| Crystal | Case | Functional | Density of electronic states g(E) within roughly 0.4 eV on either side of the Fermi level [states/eV per atom] |
|---|---|---|---|
| Chevrel-phase YMo6Se8 | Br(Se) center (next to 3 Mo and 1 Y), on 1 of 16 sublattice sites | GFN1-xTB (tight binding) | 0.844 |